{"compound": "CaIrO3-type sodium zinc fluoride", "system": "neutral antisite Zn on the Na sublattice, 30-atom cell, μ_i = μ_i(pure element)", "method": "DFT-r2SCAN", "defect formation energy [eV]": 4.26}
{"compound": "NbNi₂Sn₂Y", "space_group": "#160", "system": "neutral interstitial Sn, 24-atom cell, μ_i = μ_i(pure element)", "method": "PET-MAD-S 1.6 (machine-learned potential)", "defect formation energy [eV]": 2.22}
{"compound": "L11 AgPd", "space_group": "#166", "system": "neutral antisite Ag on the Pd sublattice, Pd-rich case, periodic cell with 32 atoms", "method": "DFT-PBEsol", "defect formation energy [eV]": 0.14}
{"compound": "GePd₃Pt₃Si₂", "space_group": "#143", "system": "neutral Pd-site vacancy, 27-atom cell, μ_i = μ_i(pure element)", "method": "DFT-PBEsol", "defect formation energy [eV]": 1.22}
{"compound": "CaScSe₂", "space_group": "#129", "system": "neutral antisite Sc on the Se sublattice (next to 1 Ca and 5 Sc), 32-atom cell, μ_i = μ_i(pure element)", "method": "WC", "remark": "doubtful: it includes the strain energy of another functional's geometry", "defect formation energy [eV]": 6.52}
{"compound": "Li₂MnO₆Te", "space_group": "#5", "system": "neutral O-site vacancy (site 3 of 3), 30-atom cell, μ_i = μ_i(pure element)", "method": "r2SCAN+rVV10", "remark": "doubtful: it includes the strain energy of another functional's geometry", "defect formation energy [eV]": 2.62}
{"compound": "AlPtY₂", "space_group": "#123", "system": "neutral antisite Pt on the Al sublattice, 32-atom cell, μ_i = μ_i(pure element)", "method": "DFT-PBEsol", "defect formation energy [eV]": -1.18}
{"compound": "K₂O₃Pb₂", "space_group": "#199", "system": "neutral K-site vacancy, 28-atom cell, μ_i = μ_i(pure element)", "method": "DFT-HSE06", "remark": "doubtful: it includes the strain energy of another functional's geometry", "defect formation energy [eV]": 3.30}
{"compound": "Ba₃BiO₉Rh₂", "space_group": "#164", "system": "neutral interstitial Bi, 30-atom cell, μ_i = μ_i(pure element)", "method": "DFT-HSE06", "remark": "doubtful: it includes the strain energy of another functional's geometry", "defect formation energy [eV]": 2.43}
{"compound": "BW₃", "space_group": "#63", "system": "neutral H interstitial, B-rich case, periodic cell with 24 atoms", "method": "PET-OMAD-S (machine-learned potential)", "defect formation energy [eV]": 0.09}
{"compound": "CCrN₄Ti₄", "space_group": "#12", "system": "neutral N-site vacancy (next to 1 Cr and 5 Ti), 30-atom cell, μ_i = μ_i(pure element)", "method": "PET-OMat-S (machine-learned potential)", "remark": "not the ground state", "defect formation energy [eV]": 2.26}
{"compound": "Ag₂CuMg₄", "space_group": "#166", "system": "neutral Ag-site vacancy, 28-atom cell, μ_i = μ_i(pure element)", "method": "DFT-r2SCAN", "defect formation energy [eV]": 0.85}
{"compound": "calcium fluoride (CaF₂)", "space_group": "#189", "system": "neutral F-site vacancy (11-fold site), Ca-rich case, periodic cell with 54 atoms", "method": "DFT-PBEsol", "defect formation energy [eV]": 0.63}
{"compound": "ordered GaTe₀.₅S₀.₅", "space_group": "#8", "system": "neutral antisite Ga on the S sublattice (site 3 of 3), 36-atom cell, μ_i = μ_i(pure element)", "method": "DFT (LDA)", "remark": "doubtful: it includes the strain energy of another functional's geometry", "defect formation energy [eV]": 3.01}
{"compound": "Al₆NiZn₂", "space_group": "#157", "system": "neutral Zn-site vacancy, 27-atom cell, μ_i = μ_i(pure element)", "method": "DFT-PBEsol", "defect formation energy [eV]": 1.10}
{"compound": "FeHf₂Si₂", "space_group": "#12", "system": "neutral Hf-site vacancy (10-fold site), 30-atom cell, μ_i = μ_i(pure element)", "method": "vdW-DF-cx", "remark": "doubtful: it includes the strain energy of another functional's geometry", "defect formation energy [eV]": 4.24}